Formula, Symmetry, Case, Method, Remark, "Transverse ordinary magnetoresistance Δρ/ρ_0 (three-axis mean, B × mean free path = 100 T·nm) [%]", "Transverse ordinary magnetoresistance Δρ/ρ_0 (three-axis mean, B × mean free path = 1000 T·nm) [%]", "Longitudinal orbital MR (three-axis average, field × mean free path = 100 T nm) [%]", "Longitudinal orbital MR (three-axis average, field × mean free path = 1000 T nm) [%]"
tetragonal Ni12 P5, #87, r2SCAN structure, r2SCAN + Boltzmann transport with a constant mean free path, not checked against measurements, 2.8, 64, 1.2, 19